Computed values

Within r2SCAN+rVV10, Mn3Cs2S4 [Ibam, No. 72] is found to have a largest atomic moment of 4.10 μB, a magnetisation of 0.00 T and a lead of parallel spins over the best other order of -294 meV per magnetic atom.
Within r²SCAN, Ni9Ti2Zr [R-3m, No. 166] is found to have a density of 8.34 g/cm³, an energy above competing phases of 21 meV/atom, a cohesive energy of 5.18 eV/atom and a states at Fermi level of 0.23 per eV per atom.
In experiments on TlBF4 (Pnma), the bulk modulus is 16.8 GPa. TlBF4 [C2/c, No. 15] was studied in r2SCAN+rVV10, where its bulk modulus equals 29 GPa.
Within r²SCAN, Na7Fe2S6 [C2/m] is found to have a formation energy of -1.1 eV/atom.
Within r²SCAN, Be4Co5Si [P4/m, No. 83] is found to have a density of 6.75 g/cm³, a cohesive energy of 4.67 eV/atom and a states at Fermi level of 0.38 per eV per atom.
Ca3Cs2Ge8 [C2/m, No. 12] was studied in HSE06, where its calculated band gap equals 1.3 eV.
In the lab, BaO (Fm-3m) shows a density of 5.992 g/cm³ and a cohesive energy of 5.0837 eV per atom (0 K). NiAs-type BaO [P63/mmc] was studied in r²SCAN, where its density equals 6.19 g/cm³, its energy above competing phases equals 15 meV/atom and its cohesive energy equals 5.17 eV/atom.
ThNdGeP [I-4m2, No. 119] was studied in r2SCAN+rVV10, where its volume equals 27 Å³/atom.